| formula | symmetry | system | method | remark | result |
|---|---|---|---|---|---|
| Al2Ga2N3P | Pm | - | SevenNet-l3i5 (machine-learned potential) | - | shear modulus (Hill average) 58.16 GPa; Young's modulus (Hill average) 151.0 GPa; highest zone-centre vibration of the computed cell 667.1 cm⁻¹; energy of mixing from Al4N3P and Ga4N3P in the Pm structure 3.414 meV/atom; Poisson's ratio (Hill average) 0.298; Vickers hardness (empirical estimate) 8.783 GPa |
| InNiY₂ | P4/mmm, tetragonal | (110) surface, 4.8 Å thick layer | MGGAC | - | density of states within about 0.2 eV of the Fermi level 0.730 states/eV per atom |
| As₂NNi₂Sr₂ | C2/m, monoclinic | (010) surface, 5.9 Å thick layer | DFT (PBEsol) | - | work function 3.74 eV |
| GaInSe₂ | P3m1, trigonal | sheet, 3 ML | r2SCAN+D3(BJ) | - | cleavage energy 0.26 J/m² |
| Fe₂GaO₉Sr₃ | P-3m1, trigonal | neutral Vac_O (next to 2 Fe), 45-site supercell | DFT (r2SCAN) | - | mean outward shift of the defect site's first shell of neighbours 0.099 Å; largest shift of a host atom 0.252 Å |
| Al₃CaFe₂ | Cmcm, orthorhombic | neutral Vac_Fe, 24-atom host supercell, chemical potentials taken from the elemental phases | DFT (PBEsol) | - | formation energy 1.44 eV |
| N₃TaZn₂ | Cmc2₁, orthorhombic | - | SCAN | doubtful: it includes the strain energy of another functional's geometry | formation energy -0.69 eV per atom |
| HfN₈Ti₄Zr₃ | R3m, rhombohedral | - | DFT (r2SCAN) | - | density of states within about 0.4 eV of the Fermi level 0.375 states/eV per atom |
| PPd₈Si₂ | P-1, triclinic | neutral Cᵢ, 33-site supercell | DFT (PBEsol) | - | density of states within about 0.4 eV of the Fermi level 0.307 states/eV per atom |
| RuWO5 | Pmma | (110) surface, 4.0 Å film | HSE03+SOC | - | work function 5.50 eV |
| ScBiS3 | P21/m | - | BEEF-vdW | - | hole mass (harmonic mean over directions) 0.740 m_e |
| Al₂Ga₄N₃P₃ | P2, monoclinic | neutral Vac_Al (site 2 of 2), 24-site supercell | DFT (r2SCAN) | doubtful | net spin moment of the cell 0.258 μB; largest spin moment on one atom 0.037 μB |